First-principles data

cubic Br₆KV [F4̄3m]
functional: PET-OMat-S (machine-learned potential)
remark: without LO-TO splitting
ω_max(Γ): 214 1/cm

tetragonal Cu₄NiPt₅ [P4/mmm]
functional: r²SCAN
ρ: 15.95 g cm⁻³
mean NN distance: 2.626 Å
cell length a: 2.743 Å
length of lattice vector c: 17.82 Å
mean bond length between the Ni site and its 12 nearest neighbours: 2.647 Å

Sb [Im-3m], at 2 GPa
functional: MN15-L
average DOS within approximately ±0.2 eV of the Fermi level: 0.592 states/eV per atom
average electron speed at the Fermi level: 14.99 10⁵ m/s

Ta3Si5Ge [C2]
functional: r²SCAN+SOC
volume per atom: 14.7 Å³/atom

tetragonal Cu₄Pd₅ [I4/mmm], +2% biaxial strain in the (100) plane, other dimensions held
functional: r²SCAN
average DOS within approximately ±0.2 eV of the Fermi level: 0.709 states/eV per atom
E_strained − E_unstrained: 12.16 meV per atom
mean biaxial stress (tension positive): 6.820 GPa

monoclinic GaN₆Sc₄Y [P2/m], +3% uniaxial strain along [100]
functional: GGA-PBEsol
remark: doubtful: the gap is so narrow that the bands may be inverted
electron effective mass: 0.18 mₑ

triclinic C₄H₅NO₄Se [P1̄]
functional: rVV10
Hill-averaged shear modulus G_H: 4.72 GPa
Young's modulus (Voigt–Reuss–Hill average): 12.63 GPa
Poisson's ratio (Hill): 0.338

Ti2Rh2Co2ZnAl [Imma]
functional: HSE03
computed bandgap energy: 0.00 eV

tetragonal IrPt [I4₁/amd]
functional: GGA-PBEsol
ρ: 22.16 g cm⁻³
mean NN distance: 2.736 Å
cell length a: 3.869 Å
length of lattice vector c: 7.757 Å
mean bond length between the Pt site and its 12 nearest neighbours: 2.738 Å

rhombohedral Al₄CdSb₄Se [R3m], +2.4% uniaxial strain along [11-20]
functional: GGA-PBEsol
hole effective mass (harmonic mean over directions): 0.181 mₑ
E_strained − E_unstrained: 3.498 meV per atom
axial stress under uniaxial loading (tensile positive): 1.616 GPa

BeHg3S4 [P-43m], at 1 GPa
functional: LDA
electron effective mass: 0.08 mₑ

IrNi2Si4 [R-3m]
functional: HSE06
single-crystal elastic constant C33: 380.3 GPa
single-crystal elastic constant C44: 102.8 GPa
Poisson's ratio (Hill): 0.328
polycrystalline longitudinal elastic wave velocity v_l: 6.052 km s⁻¹
speed of sound (shear waves, polycrystal): 3.064 km s⁻¹
elastic Debye temperature θ_D: 430.5 K

trigonal Fe₃Ga₄Mn₂ [P3̄m1], at 12 GPa
functional: r²SCAN
average DOS within approximately ±0.2 eV of the Fermi level: 0.436 states/eV per atom
spin polarisation in the vicinity of the Fermi level: -14.79 %
largest on-site spin moment: 3.283 Bohr magnetons

orthorhombic Al₄CoIrRh [Amm2], -1% biaxial strain in the (001) plane
functional: r²SCAN+rVV10
average DOS within approximately ±0.2 eV of the Fermi level: 0.367 states/eV per atom
E_strained − E_unstrained: 3.421 meV per atom
mean biaxial stress (tension positive): -3.969 GPa

AuAsO2 [C2/m]
functional: GGA-PBEsol
volume per atom: 14.7 Å³/atom

triclinic CGe₁₀SiSn₄ [P1], -1.5% biaxial strain in the (001) plane
functional: PET-OMAD-S (machine-learned potential)
volume per atom: 23.1 Å³/atom